ScSi2NbO8 (space group I-4m2, no. 119) was studied in r2SCAN, where its electron band mass equals 2.10 m0.
Within PBEsol, a sheet of Nb2SeTe3 (+0.8% uniaxial strain along a shortest lattice vector) is found to have a density of states within about 0.2 eV of the Fermi energy of 0.904 states/eV per atom, a strain energy E_s of 0.086 meV atom⁻¹ and a 2D uniaxial stress σ (positive in tension) of 0.359 N/m.